First-principles data

Calculations on a freestanding 1.86-nm-thick (111)-oriented thin film of Ni1 Si2 (space group Fm-3m, cubic) (18 atomic layers thick, terminated on each side by Si 0.78 Å above the next Ni plane before relaxation, current in the [1-21] direction at 300 K) with RPBE on rescaled r²SCAN geometries (remark: not checked against measurements) yield a σ/σ_bulk in the constant relaxation time approximation with τ = τ_bulk of 0.546.